r2SCAN on HSE06 geometries run on 4H-SiC, chlorine-hydrogen pair (Cl(C)–H(i)), 4H polytype, charge +1, spin 1/2, on the quasi-cubic site of C, about C1 symmetry, nucleus: C with 4 Si at 1.86 to 1.89 Å, 4.36 Å from the atom with the most spin (remark: in a test radical the isotropic part was over 25% off the all-electron value) finished: isotropic ¹³C hyperfine coupling a = 44.4 MHz, axial ¹³C hyperfine coupling b (A∥ = a + 2b) = 0.99 MHz